First-principles data

formula  space group  method  remark  Rh4Pd–Ni4Pd mixing energy (Immm endmembers as reference) [meV/atom]
Ni7RhPd2  C2  r2SCAN+rVV10  doubtful: it includes the strain energy of another functional's geometry  -7.751